Simulation summary

HSE03 run on (11-20)-oriented In3As2Sb surface (P3m1, trigonal), 6.6 Å thick film finished: CBM depth below vacuum = 4.40 eV
DFT-PBE run on (100)-oriented t-HfO2 surface, 12.4 Å thick film finished: CBM depth below vacuum = 1.77 eV; vs observed: HfO2 (phase not stated): electron affinity = 2.5 eV
DFT-PBE run on (100)-oriented HfMoO5 surface (Pmn21, orthorhombic), 9.6 Å thick film finished: CBM depth below vacuum = 5.45 eV
DFT-PBE run on (11-20)-oriented InGaNAs surface (P3m1, trigonal), 7.6 Å thick film finished: CBM depth below vacuum = 4.56 eV
r2SCAN+D3(BJ)-ATM run on (11-20)-oriented CsCd4P3 surface (R-3m, rhombohedral), 6.5 Å thick film finished: CBM depth below vacuum = 3.75 eV
DFT (LDA) run on alpha-SnO (P4/nmm), sheet, 1 layer finished: CBM depth below vacuum = 2.46 eV; vs observed: SnO (P4/nmm): electron affinity = 3.8 eV (printed film about 4 nm thick, UPS)
DFT-PBE run on (110)-oriented zinc-blende InSb surface, 13.7 Å thick film finished: CBM depth below vacuum = 3.79 eV; vs observed: electron affinity = 4.59 eV (single crystal, (110) face, photoelectric threshold minus gap)
HSE06@PBE run on (001)-oriented HfZrO4 surface (P-421m, tetragonal), 6.4 Å thick film finished: CBM depth below vacuum = 1.65 eV
DFT-PBEsol run on (11-20)-oriented MgCdTe2 surface (R3m, rhombohedral), 9.2 Å thick film finished: CBM depth below vacuum = 3.67 eV
DFT-HSE06 run on (11-20)-oriented PbCdSeTe surface (R3m, rhombohedral), 8.7 Å thick film finished: CBM depth below vacuum = 3.21 eV
vdW-DF-cx run on (010)-oriented AgCuS surface (Cmcm, orthorhombic), 10.1 Å thick film finished: CBM depth below vacuum = 4.54 eV
DFT-PBEsol run on (11-20)-oriented ferroelectric LiNbO3 surface, 5.1 Å thick film finished: CBM depth below vacuum = 3.25 eV; vs observed: LiNbO3 (R3c): electron affinity = 1.5 eV
DFT-PBEsol run on Ge4Si (C2/m), (100) surface, 5.7 Å film, hydrogen-capped finished: CBM depth below vacuum = 3.31 eV
LAK run on (0001)-oriented beta-Sn3N4 surface (P63/m, hexagonal), 8.7 Å thick film finished: CBM depth below vacuum = 5.63 eV
DFT-PBEsol run on (001)-oriented Cd2P3I surface (C2/c, monoclinic), 3.7 Å thick film finished: CBM depth below vacuum = 3.68 eV
DFT (LDA) run on (11-20)-oriented Pb3SSeTe surface (P3m1, trigonal), 8.6 Å thick film finished: CBM depth below vacuum = 3.97 eV